the (11-20) InCdScO4 surface in R3m (5.1 Å thick film) was studied in DFT-LDA, where its conduction band minimum below the vacuum level equals 4.24 eV. Within DFT-LDA, an atomically thin sheet of germanium phosphide (GeP) is found to have a conduction band minimum below the vacuum level of 4.31 eV. An atomically thin sheet of CdI2-type magnesium iodide in P-3m1 (3-layer slab) was studied in HSE06+D3(BJ), where its conduction band minimum below the vacuum level equals 2.46 eV. the (11-20) In5P4As surface in R3m (6.4 Å thick film) was studied in DFT (PBE), where its conduction band minimum below the vacuum level equals 4.46 eV. Within DFT (PBEsol), the (110) zinc-blende silicon carbide surface (hydrogen-terminated film, 9.2 Å thick) is found to have a conduction band minimum below the vacuum level of 3.19 eV. the (010) ZnMg3O4 surface in C2/m (7.5 Å thick film) was studied in DFT (PBE), where its conduction band minimum below the vacuum level equals 3.37 eV. the (11-20) Ga2AsSb surface in R3m (8.3 Å thick film) was studied in DFT (PBEsol), where its conduction band minimum below the vacuum level equals 4.00 eV. Within DFT (PBEsol), the (11-20) AlGaAs2 surface in P3m1 (6.0 Å thick film) is found to have a conduction band minimum below the vacuum level of 4.59 eV.